Simulation summary

compound & space group & functional & remark & highest-frequency Γ mode without LO–TO splitting [cm-1] \\
\hline
Cu3VS3Se & R3m & MACE-MPA-0 (machine-learned potential) & without LO-TO splitting & 412 \\